We ran B3LYP-D4/C-PCM with no outer waters on [Ru(C10H12N2O8)(OH)]²⁻(aq) (octahedral, doublet, ligand bound by 2 amine N and 3 carboxyl O; ligand, in any protonation state: ethylenediaminetetraacetate) and found that its harmonic frequency of the highest-energy normal mode is 3764 cm-1.

When Sn(SO4)(OH)(H2O)2⁻ (aq) (distorted seesaw, singlet, ligand bound by 1 sulfuryl O; ligand, in any protonation state: sulfate) is calculated with B3LYP-D4/C-PCM with no outer waters, the harmonic frequency of the highest-energy normal mode is 3800 cm-1.

We ran B3LYP-D4/C-PCM with no outer waters on [Bi(C2H3N3)2(H2O)6]³⁺ in aqueous solution (square antiprismatic, singlet, ligand bound by 2 ring N, protonated at ring N ×2; ligand, in any protonation state: 1,2,4-triazole) and found that its harmonic frequency of the highest-energy normal mode is 3826 cm-1.

We ran B3LYP-D4/C-PCM with no outer waters on [Mn(H3SiO4)(H2O)5]2+ in water (octahedral, quintet, ligand bound by 1 O, protonated at O ×3; ligand, in any protonation state: silicate) and found that its harmonic frequency of the highest-energy normal mode is 3817 cm-1.

We ran B3LYP-D4/C-PCM with no outer waters on aqueous [Ge(C6H4NO2)(OH)4]⁻ (octahedral, singlet, ligand bound by 1 carboxyl O and 1 ring N; ligand, in any protonation state: picolinate) and found that its harmonic frequency of the highest-energy normal mode is 3808 cm-1.

We ran B3LYP-D4/C-PCM with no outer waters on aqueous [Au(C10H13N2O8)(OH)]³⁻ (linear, singlet, ligand bound by 1 carboxyl O, protonated at amine N; ligand, in any protonation state: ethylenediaminetetraacetate) and found that its harmonic frequency of the highest-energy normal mode is 3785 cm-1.

When [Bi(C2H6NO)(C2H8NO)(H2O)4]³⁺ in aqueous solution (distorted pentagonal bipyramidal, singlet, ligand bound by 1 alcohol O, 1 alcohol OH and 1 amine N, protonated at amine N and coordinated alcohol O; ligand, in any protonation state: ethanolamine) is calculated with B3LYP-D4/C-PCM with no outer waters, the harmonic frequency of the highest-energy normal mode is 3833 cm-1.

When [Ce(C2H5NO2)2(OH)2(H2O)4]2+ in water (dodecahedral, singlet, ligand bound by 2 carboxyl O, protonated at amine N ×2; ligand, in any protonation state: glycinate) is calculated with B3LYP-D4/C-PCM with no outer waters, the harmonic frequency of the highest-energy normal mode is 3824 cm-1.

When [Pt(C3H4N2)(OH)4(H2O)] in aqueous solution (octahedral, singlet, ligand bound by 1 ring N, protonated at ring N; ligand, in any protonation state: pyrazole) is calculated with B3LYP-D4/C-PCM with no outer waters, the harmonic frequency of the highest-energy normal mode is 3775 cm-1.

When [Ce(HSO4)(H2O)8]³⁺ in aqueous solution (tricapped trigonal prismatic, singlet, ligand bound by 1 sulfuryl O, protonated at sulfuryl O; ligand, in any protonation state: sulfate) is calculated with B3LYP-D4/C-PCM with no outer waters, the harmonic frequency of the highest-energy normal mode is 3820 cm-1.

When [Hf(C2H5O2)(OH)(H2O)6]2+ in water (dodecahedral, singlet, ligand bound by 1 alcohol O, protonated at alcohol O; ligand, in any protonation state: ethylene glycol) is calculated with B3LYP-D4/C-PCM with no outer waters, the harmonic frequency of the highest-energy normal mode is 3833 cm-1.

When [Ni(NH3)(H2O)5]³⁺ in aqueous solution (octahedral coordination, spin doublet) is calculated with B3LYP-D4/C-PCM with no outer waters, the harmonic frequency of the highest-energy normal mode is 3771 cm-1.